Zr4P3Te (No. 194) by r²SCAN → width of the hyperbolic energy window 0.00 eV, chroma in the L*a*b* color space 18, L* 79, a* value 0.00, yellowness (b*) 18, lowest plasma energy Ep over electric-field directions 2.52 eV